Calculated properties

Compound	Space group	Theory	Magnetization M [μ_B/atom]
Ag2Sn2Se3	R-3m	PBE	0.0
LiSiBO4	R3, rhombohedral	r²SCAN	0.0
VO2(M1)	P21/c	PBE	0.3
BeGaAsTe	P-421m	r²SCAN	0.0